Computed values

Crystal  Space group  Method  Result
dipotassium cyanamide (K2CN2)  C2/m  r2SCAN  mean electron mass 0.71 m_e
InHf3F15  R-3c  r2SCAN  distance to the next valence band 0.00 eV
RbAgHfTeSeS  P21/m  r2SCAN+rVV10  mean Bader charge (Rb) 0.81 e; mean Bader charge (Ag) 0.09 e; mean Bader charge (Hf) 2.12 e; mean Bader charge (Te) -0.70 e; mean Bader charge (Se) -1.07 e; mean Bader charge (S) -1.24 e
NiPt6Ge  Fmmm  r2SCAN  field gradient Vzz (Ni) 1.76 ×10²¹ V/m²; field gradient's asymmetry (Ni) 0.64; quadrupole coupling size (Ni) 6.90 MHz; highest NQR line (Ni) 3.68 MHz; field gradient Vzz (Ge) -2.82 ×10²¹ V/m²; field gradient's asymmetry (Ge) 0.49
K4PaPu3Te8  R-3m  r2SCAN+rVV10  electrons per atom (filled shells, K 3p) 6.0; band centre from the Fermi level (filled shells, K 3p) -14.97 eV; electrons per atom (filled shells, Pa 6d) 2.4; electrons per atom (filled shells, Pa 5f) 1.8; band centre from the Fermi level (filled shells, Pa 5f) -1.22 eV; electrons per atom (filled shells, Pu 6d) 1.9
WCoNi  Imm2  r2SCAN  plasma frequency 2.53 eV; rms Fermi velocity 3.28 ×10⁵ m/s; resistivity times mean free path 27.7 ×10⁻¹⁶ Ω m²; lowest plasma frequency 2.44 eV; highest plasma frequency 2.62 eV; resistivity times mean free path along best axis 24.9 ×10⁻¹⁶ Ω m²
TiCr2Mn3  P4/mmm  r2SCAN  quadrupole coupling size (Cr) 3.28 MHz; highest NQR line (Cr) 1.64 MHz
C15H12N4O4S  P-1  r2SCAN+rVV10  nearest neighbours (H–N) 1.03 Å; nearest neighbours (C–H) 1.08 Å; nearest neighbours (H–O) 1.12 Å; nearest neighbours (C–O) 1.23 Å; nearest neighbours (O–N) 1.23 Å; nearest neighbours (C–N) 1.33 Å